First-principles data

Task: estimate the DFT (PBEsol) result for rhombohedral Ru2Cu in R32.
Answer: density of electronic states g(E) within roughly 0.2 eV on either side of the Fermi level 1.280 states/eV per atom, directionally averaged bare plasma frequency 3.042 eV, ab-plane unscreened plasma frequency 3.112 eV, ω_p ∥ c 2.896 eV, directionally averaged resistivity–mean free path product 10.33 10⁻¹⁶ Ω m² and ab-plane ρ × λ 10.82 10⁻¹⁶ Ω m²

Q: What does PBEsol+D3 give for tetragonal Sr2ZnO2ClBr in I4mm?
A: The enthalpy of formation is -2.5 eV atom⁻¹.

Q: What does r2SCAN meta-GGA give for rhombohedral Ga5N2PAs2 in R3m?
A: The minimum optical phonon frequency ω_min at the Γ point (imaginary modes negative) is 52.95 cm⁻¹.

Q: What does HSE06 hybrid DFT give for Sc4GaN5 in Immm (on the lattice of Sc4InN5)?
A: The theoretical energy band gap is 1.5 eV.